First-principles data

SG4 gives tetragonal YCo2Ge2(100) surface (space group P4/nmm, #129) (d_slab = 8.0 Å) a density of states within about 0.2 eV of the Fermi energy of 0.725 states/eV per atom.
DFT-LDA predicts that cubic TiTcCoSn(110) surface (space group F-43m, #216) (d_slab = 8.7 Å) has a vacuum work function of 4.6 eV.
DFT-LDA gives rhombohedral Y2PtTe (space group R3m, #160) (remark: doubtful: it includes the strain energy of another functional's geometry) a ΔH_f of -1.3 eV atom⁻¹.
GGA-PBEsol gives Nb substituting for Sc in Sc2ZnAl3 (space group R-3m) (1 in 8) a substitution energy of 0.6 eV.
GGA-PBEsol predicts that the neutral strontium vacancy (V_{Sr}) in tetragonal SrCoSi (space group P4/nmm, #129) (24 atoms per supercell, pure elements as reference) has an energy of formation of 2.5 eV.
r2SCAN meta-GGA predicts that monoclinic Pt8Zn4SiGe3 (space group Cm, #8) has a cell volume per atom of 17 Å³ per atom.
GGA-PBEsol gives orthorhombic In3GaSc2P6 (space group C222, #21) an electron effective mass m* of 0.37 m_e.
HSE12s gives La3Pt3InSn2 (space group Amm2) a density of states within about 0.4 eV of the Fermi energy of 0.332 states/eV per atom.
r2SCAN meta-GGA predicts that a zirconium dopant on a niobium site (Zr_{Nb}) in tetragonal Ti2NbSn (space group P42/mmc, #131) (sublattice concentration 1/8) has a lattice constant a of 5.302 angstrom, a c of 5.212 angstrom, a ⟨d⟩ from the doped site to its 2 NNs of 2.687 angstrom and a lattice volume change on a per-atom basis of 0.945 %.
GGA-PBEsol predicts that N substituting for B (next to 4 Ru) in Ca2Ru3CoB4 (space group P-4m2) (1 in 16) has a density of states within about 0.4 eV of the Fermi energy of 0.494 states/eV per atom.
DFT-LDA predicts that a palladium dopant on a copper site (Pd_{Cu}) in tetragonal MgCu2GeTe4 (space group I-42m, #121) (sublattice concentration 1/8) (remark: doubtful: it includes the strain energy of another functional's geometry) has a substitution energy of 0.1 eV.
GGA-PBEsol predicts that a copper dopant on a zinc site (Cu_{Zn}) (site 1 of 3) in trigonal Cd2HgZn3S6 (space group P3m1, #156) (sublattice concentration 1/12) (remark: doubtful: the moment doesn't fit the electron count, so bands are partly filled on this k-mesh) has a total spin magnetic moment of the cell of 0.552 Bohr magnetons and a maximum local spin moment of 0.172 Bohr magnetons.
HSE06 hybrid DFT predicts that Hf substituting for Ta in TaVPd6 (space group P4/mmm) (1 in 4) has a density of states within about 0.4 eV of the Fermi energy of 0.147 states/eV per atom, a total spin magnetic moment of the cell of 8.046 Bohr magnetons and a maximum local spin moment of 2.055 Bohr magnetons.
OFR2 gives a neutral Si vacancy (5-fold site) in Sr2Pt4NiSi3 (space group P-4m2) (30-atom cell, from the pure elements) (remark: doubtful: it includes the strain energy of another functional's geometry) an energy of formation of 1.9 eV.
r2SCAN meta-GGA predicts that orthorhombic Ca2Cu2Ga (space group Immm, #71) has a ΔH_f of -0.3 eV atom⁻¹.
r2SCAN+SOC predicts that the (100) surface of AuCu5 (space group Cmmm) (9.2 Å film) (remark: doubtful: the k-mesh, or the interpolation on it, may be too coarse) has a vacuum work function of 4.6 eV.